Calculated properties

crystal  case  method  remark  result
W-substituted InGaZnO4 (R3m, 11.1% of the Zn sublattice, 1.4×10²¹ cm⁻³)  crystalline, separate Ga and Zn layers, periodic dopants (q = 0, site sym. m), undoped r2SCAN cell, w/o SOC  TASK on r2SCAN geometries  the same calculation in HSE06 missed its lab check  calculated ΔEg (undoped host, same electron density, jellium background) -0.052 eV; optical band gap widening (undoped host, same electron concentration, jellium background) 1.766 eV; electron optical mass in the jellium-doped pure host at equal carrier density 0.623 m₀; unscreened plasma frequency of the undoped host with the same number of electrons in a jellium background 2.46 eV
MgCp2 adsorbed on α-cristobalite SiO2(101) with 4.9 Si-CH3 per nm²  coverage 0.61 per nm², intact  r2SCAN+rVV10  -  min. nonbonded d(Mg···H), Mg in adsorbate, H in surface 3.07 Å
a-InGaZnO4 (cooling rate 3 K/ps)  O atom (bonded to 2 In and 1 Zn at 1.85 to 2.10 Å), undefected host, quenched structure no. 5  HSE06 on r2SCAN geometries  such values missed their lab check; a learned potential made the glass  C_Q (e²qQ/h) of ¹⁷O 4.57 MHz
monoclinic (P21/c) HfO2 with Yb on 6.25% of the cation sites and compensating vacancies on 1.56% of the O sites  stress-free, one quasi-random Hf30Yb2O63 cell  DFT-LDA  not checked against measurements  mean electronic dielectric constant 4.92
gaseous AlMe3(OH2)⁺  doublet, cation of: aquatrimethylaluminium  ωB97X-D3(BJ)  -  highest Hirshfeld spin density on any one methyl ligand 0.76; Hirshfeld spin population on the aqua ligand 0.01
amorphous Si3N4 with 4.3 NH2 and 4.3 NH per nm²  reaction N-H* + Hf(NMe2)4 → N-Hf(NMe2)3* + HNMe2 (first ligand exchange), 1.16 nm² surface cell  transition-state theory on rev-vdW-DF2//r2SCAN+rVV10  r2SCAN+rVV10 missed its lab check on barriers; a more strongly bound state lies off this path; its edge-sharing tetrahedra may be unusually reactive; one patch of a glass that a learned potential made  log k (base 10, s⁻¹) referenced to the adsorbed state, T = 100 °C 9.2; log k (base 10, s⁻¹) referenced to the adsorbed state, T = 200 °C 9.9; log k (base 10, s⁻¹) referenced to the adsorbed state, T = 300 °C 10.3; log k (base 10, s⁻¹) referenced to the adsorbed state, T = 400 °C 10.6
gas-phase ion-pair formation e⁻ + AlH(vinyl) → AlH⁺ + C2H3⁻ + e⁻  -  PBE0-D3(BJ)//ωB97X-D3(BJ)  not checked against measurements  thermodynamic threshold (T = 0 K) 10.02 eV
Pca2₁ HfO2 with 12.5% Er on cation sites, compensated by vacancies on 3.12% of O sites  0 GPa, one Hf28Er4O62 quasirandom supercell, spatially uniform +P to −P switching, cross-plane oxygen motion through Pbcm  r²SCAN  not checked against measurements  polarization reversal barrier 190.6 meV per formula unit; total energy change on polarization reversal with the dopant configuration frozen 21.7 meV per formula unit; spontaneous polarisation along c, taken as half the switched charge 70.3 μC/cm2
Ruddlesden-Popper Sr3Ti2O7 with 2 Ba for Sr in 2 formula units  lowest arrangement found, stress-free, space group I4/mmm, the ideal Ruddlesden-Popper cell's axes a ≤ b  GGA-PBEsol  the same calculation in PBEsol on the r2SCAN+rVV10 structure missed its lab check  ε∞,aa 5.66; ε^∞_bb 5.66; high-frequency dielectric constant along c 5.33
Rh(111) (clean surface)  reaction HfCl4 → HfCl3* + Cl*, 0.99 nm² supercell  r2SCAN+rVV10  r2SCAN+rVV10's magnetism here may be an artefact  dTS(Hf–Cl) of the bond cleaved in the reaction 3.17 Å; lower bound on ν_imag of the transition state 92 1/cm; ZPE correction to the transition-state energy, relative to the separated reactants 0.00 eV
the gas-phase reaction La(iPrCp)3 → La(iPrCp)2 + iPrCp  -  a collision-limit estimate on PBE0-D3(BJ)  not checked against measurements  log10 of the upper-bound first-order rate constant (s⁻¹) in the high-pressure limit at 200 °C -23.5; log10 of the upper-bound first-order rate constant (s⁻¹) in the high-pressure limit at 300 °C -15.6; log10 of the upper-bound first-order rate constant (s⁻¹) in the high-pressure limit at 400 °C -10.1
bare Ge(100), with buckled dimers (p(2×2))  etch step CF4(g) → CF3 (on 1 Ge) + F (on 1 Ge) (CF4 breaking its C-F bond), 1.28 nm² cell  r2SCAN+rVV10  -  ΔZPE of activation from the adsorbed state -0.08 eV; ZPE correction to the transition-state energy (vs. separated reactants) -0.07 eV; zero-point correction to the adsorption energy before reaction 0.01 eV; ΔZPE of reaction (separated reactants → product) -0.04 eV